Simulation summary

amorphous oxide of In and Zn in the atomic ratio 5:1, O atom (bonded to 2 In and 2 Zn; 3.31 Å from the defect) at an O vacancy (charge 0; the missing O was bonded to 2 In and 2 Zn; nearest metals In at 1.6 Å, Zn at 1.9 Å, In at 2.2 Å, Zn at 2.7 Å and In at 3.8 Å) | r2SCAN (remark: such values missed their lab check; a learned potential made the glass; it may ionize in a larger cell) | quadrupole coupling C_Q of ¹⁷O: 1.23 MHz | field-gradient asymmetry η: 0.84
vapor-phase conversion of RuH2Cl2 and SiH4 into RuH3Cl and SiH3Cl by exchange of ligands | ωB97X-D3(BJ) | transition-state entropy at 298 K and 1 bar (relative to the separated reactants, singlet path, step 2 of 2): -156.6 J/(mol K) | zero-point contribution to the transition-state enthalpy (relative to the separated reactants, singlet path, step 2 of 2): 12.9 kJ/mol
H out-diffusion at the Al/Ru-terminated RuAl(110) surface, the most weakly bound atom of an adsorbed layer of 10.5 H atoms/nm² (8 per cell), with the others left on the surface, from its most stable site 2.15 to 4.3 Å deep to that up to 2.15 Å deep, no tunneling | rev-vdW-DF2 + harmonic transition-state theory (remark: not checked against measurements) | log10 of the rate constant in s⁻¹ (200 °C): 11.5 | log10 of the rate constant in s⁻¹ (300 °C): 11.8 | log10 of the rate constant in s⁻¹ (400 °C): 12.0
Ti–N bond-breaking reaction of Ti(OH)3-NHTi(OH)3 (a cluster representing an oxidized titanium nitride surface) with F⁻ in water, 3 further explicit waters, etchant at 1 mol/L, a path on which the metal first binds the new group | PBE0-D3(BJ)/SMD//B3LYP-D4 (remark: this method missed its lab check; includes the metal's uptake of water; the metal may hold too few waters; forms with a further bridge, which can be much lower, were left out) | Gibbs energy of the reactant complex relative to the separated reactants (25 °C): -9.0 kJ/mol
α-Al2O3, Ga_Al–Zn_Al center, charge +1, spin 1, about C1 symmetry | HSE06 (remark: HSE06, which gave the structure, may spread the hole too far) | net spin on all the Al atoms: -0.03 electrons | net spin on all the Ga atoms: 0.00 electrons | net spin on all the O atoms: 1.89 electrons | net spin on all the Zn atoms: 0.15 electrons
clean NiSi(010) (Pnma setting, b the shortest axis), C atom (bonded to 3 H and C; one of 2 alike) of intact adsorbed ZnEt2, coverage 0.44 per nm² | r2SCAN+rVV10 (remark: the thin slab distorts; the surface is metastable, as it has a lower form; at best metastable, as a reacted form is lower) | shortest bond length C-H: 1.09 Å | longest bond length C-H: 1.10 Å | bond length C-C: 1.52 Å | height above the adsorbate-free surface's top heavy atom: 2.8 Å
B segregant at the Ti-terminated Cu(111)/TiN(111) coincidence interface, one solute atom per 0.66 nm², matched at 4:3 surface cells, rotated by 30°, TiN strained by -2.4% and -2.4% | r2SCAN (remark: this method missed its lab check; an idealized interface, with no sites tried inside the TiN; the conductor would break within itself first) | Rice-Wang change in the work of separation per solute atom (negative if embrittling) (solute on the Cu fracture surface): 1.02 eV | change in the work of separation per area (solute on the Cu fracture surface): 0.25 J/m²
low-cristobalite SiO2(101) with 4.9 NH2 per square nanometre, etch step (*O)2SiF2 + HCl(g) → (*O)SiClF2 + *OH (HCl breaking the Si-O back bond; once the site has reacted with 1 HF), 1.63 nm² cell | HSE06-D3(BJ)//r2SCAN+rVV10 (remark: r2SCAN+rVV10 missed its lab check on barriers; a proton is already shared or passed in the adsorbed state; the surface is metastable, as it has a lower form) | activation barrier (from the adsorbed state): 1.67 eV | overall barrier (largest rise from any state to a later one): 1.67 eV